compound & space group & system & method & remark & result \\
\hline
ZnSnCdO$_{3}$(010) slab & P2$_{1}$/m, #11 & 6.6 Å film & HISS & doubtful: it includes the strain energy of another functional's geometry & γ$_{surf}$ 0.60 J m⁻² \\
Nb6Mn7 & R-3m & (10-11) surface, 8.2 Å film & PET-OMat-S (machine-learned potential) & - & γ$_{surf}$ 2.68 J m⁻² \\
Tl$_{2}$S$_{2}$Te(110) slab & Cmc2$_{1}$, #36 & 17.8 Å film & DFT-LDA & - & computed bandgap energy 0.64 eV \\
Sc6SbSe5 & C2/m & (010) surface, 17.4 Å film & DFT (r2SCAN) & - & mean nearest-neighbour distance 2.694 Å; extent of the slab's atomic coordinates along the surface normal 15.86 Å; shortest interatomic distance d$_{min}$ 2.580 Å \\
MnHfSb2 & P-3m1 & - & DFT (r2SCAN) & - & magnetic moment 0.98 μ_B/atom \\
Ru$_{3}$TiP$_{2}$ & Pmc2$_{1}$, #26 & - & PET-MAD-S 1.6 (machine-learned potential) & - & bulk modulus B 205 GPa \\
CaSr$_{4}$Ba(110) slab & P4/mmm, #123 & 13.3 Å film & DFT (r2SCAN) & - & mean nearest-neighbour distance 4.082 Å; extent of the slab's atomic coordinates along the surface normal 11.12 Å; shortest interatomic distance d$_{min}$ 3.971 Å \\
ordered Ge$_{1.5}$Si$_{1.5}$N$_{4}$ & R3, #146 & In$_\text{Ge}$, 1 in 6 & DFT (r2SCAN) & - & substitutional energy 2.58 eV \\